Simulation summary

1. CuSiS₃ (space group Pmma): PBEsol+DMFT maximum dynamically screened moment of a d shell in the paramagnetic state 0.024 Bohr magnetons, largest instantaneous d-electron local moment 0.376 Bohr magnetons, m*/m_band 1.004
2. NiAg₇ (space group Fm-3m): PBEsol+DMFT maximum dynamically screened moment of a d shell in the paramagnetic state 0.451 Bohr magnetons, largest instantaneous d-electron local moment 0.986 Bohr magnetons, m*/m_band 1.776
3. Co₄PtNi (space group P6/mmm), at 12 GPa: PBEsol+DMFT maximum dynamically screened moment of a d shell in the paramagnetic state 1.038 Bohr magnetons, largest instantaneous d-electron local moment 1.688 Bohr magnetons, m*/m_band 2.581
4. Hf₂VMoGa₂ (space group P-4m2): PBEsol+DMFT maximum dynamically screened moment of a d shell in the paramagnetic state 0.222 Bohr magnetons, largest instantaneous d-electron local moment 1.853 Bohr magnetons, m*/m_band 1.131